Simulation summary

Formula, Symmetry, Case, Functional, Remark, Result
BaCu2Se2, Pnma, -, PET-OMAD-S (machine-learned potential), -, heat of formation -0.9 eV per atom
Rb3TaSe2Po2, Fmm2, "(110) surface, 21.2 Å film", TPSS, -, electron affinity (EA) 3.2 eV
monoclinic Au2In3P2Sb3, No. 12, -, DFT (r2SCAN), -, volume per atom 23 Å^3/atom
hexagonal CW, -, "rhenium replacing tungsten, 1 in every 18 substituted", DFT (r2SCAN), -, DOS within ~0.4 eV of EF 0.117 states/eV per atom
tetragonal Mn3Ni2Re3Si8Y4, No. 121, -, DFT-PBEsol, -, heat of formation -0.7 eV per atom
trigonal hafnium telluride (HfTe2), No. 164, "neutral hafnium vacancy defect, Hf-rich chemical potentials, 27 atoms per supercell, biaxial ε∥ = -2.4% in (0001)", optB88-vdW, doubtful: it includes the strain energy of another functional's geometry, energy of formation 4.1 eV
tetragonal Sc-Cu-Al compound Sc3CuAl2 (101) surface, No. 123, slab thickness = 15.3 Å, DFT (r2SCAN), -, DOS within ~0.2 eV of EF 0.623 states/eV per atom
tetragonal thallium aluminum selenide (TlAlSe2), No. 140, -, DFT-PBEsol, -, bulk modulus 34 GPa
orthorhombic GeSi2Sn, No. 40, -, DFT-PBEsol, -, isotropic shear modulus μ (Hill approximation) 32.94 GPa; VRH-averaged elastic modulus E 84.42 GPa; Poisson's ratio νH in the Hill approximation 0.281; HV (empirical estimate) 4.974 GPa; longitudinal wave speed cL in a polycrystal 5.024 km/s; polycrystalline transverse sound velocity 2.771 km/s
tetragonal lithium niobium oxide (Li3NbO4), No. 139, "(100) facet, slab thickness = 10.2 Å", rev-vdW-DF2, -, ionization potential 6.3 eV
tetragonal strontium calcium indium nitride (Sr2Ca2In2N), No. 141, -, MACE-MPA-0 (machine-learned potential), -, lowest zone-center optical phonon frequency (negative if imaginary) 52.37 cm^-1
tetragonal AsGe5La8, No. 82, "neutral lanthanum vacancy defect (site 1 of 2), 28-atom host supercell", DFT (r2SCAN), -, average outward displacement of the defect's nearest neighbors 0.000 Å; largest atomic shift in the host crystal 0.419 Å
trigonal HfS6Se4Sn4, No. 156, "neutral sulfur vacancy defect (site 3 of 6), 45-atom host supercell, chemical potentials taken from the elemental phases", rVV10, -, energy of formation 1.3 eV
BeGeSb2, I-42d, -, r2SCAN+D3(BJ), -, heat of formation 0.0 eV per atom
monoclinic magnesium cadmium selenide (MgCd2Se3), No. 12, "(110) facet, slab thickness = 11.2 Å", DFT-PBEsol, -, ionization potential 5.0 eV
tetragonal MoO5P, No. 85, "nitrogen replacing oxygen (1-fold site), 10% N substitution", HSE06@PBE, -, calculated energy gap between occupied and unoccupied states 2.024 eV; net spin magnetization integrated over the cell 1 μ_B; maximum site-projected spin moment 0.781 μ_B